First-principles data

Calculations on a surface Mo atom (bonded to 10 Mo, and to 2 O of the adsorbate; 0.2 Å above the adsorbate-free surface's top heavy atom) beside intact adsorbed Ru(acac)3 on bare (110)-oriented molybdenum surface (surface concentration Γ = 0.65 nm⁻²) with RPBE ΔSCF on r2SCAN+rVV10 geometries (remark: its lab check passed, but had no case like this; partly dissociated, with a bond stretched by over 18%; at best metastable, as a reacted form is lower) yield a Mo 3d5/2 binding energy (referenced to the Fermi level, calibrated to one measured line) of 227.98 eV and a ΔE_B(Mo 3d5/2) relative to the substrate line of 0.08 eV.